DFT results

CuHg2InS4 (Pmn21) by MACE-MPA-0+D3(BJ) (machine-learned potential) → formation energy -0.38 eV/atom